We ran DFT (r2SCAN) on bcc W Σ9 (114)[1-10] symmetric tilt grain boundary, O diffusion (remark: this method missed its lab check) and found that its energy of O in the substitutional position above its ground-state configuration there is 1.23 eV and its relative energy of interstitial O, referenced to the most stable O state there is 0.00 eV.